Calculated properties

Q: What does hybrid DFT (HSE06) give for O_i in amorphous InGaZnO$_{4}$ generated with a cooling rate of 270 K/ps (at a site where it rests at charge 0 as a peroxide ion, with O bonded to Ga at 2.10 Å, In at 2.19 Å, Ga at 2.28 Å, and O bonded to In at 2.22 Å, In at 2.24 Å, Fermi level at the conduction band minimum, against ½O2) (remark: a learned potential made the glass; not checked against measurements, and a related check on crystals missed; a single hole may be bound too weakly; one site in one model; includes a lasting rearrangement of the glass)?
A: The charged-state formation energy (q = -1) is 0.06 eV.

Q: What does r2SCAN ΔSCF on r2SCAN+rVV10 geometries give for a C atom (in C5H8O2; bonded to O and 3 C; C-O 1.40 Å, C-C 1.50 to 1.52 Å) of reacted acetylacetone (enol) (turned into C6H11O2 (with CH3 from the slab, on Si)) on amorphous SiO$_{2}$ with 4.1 Si-CH$_{3}$ groups/nm² (θ = 0.69 nm⁻²) (remark: its lab check passed, but had no case like this; one small patch, and a learned potential made the glass; other products may be lower)?
A: The C 1s core-electron binding energy (CEBE) from the adsorbate-free substrate's vacuum level on a scale anchored to one measured line is 291.05 eV.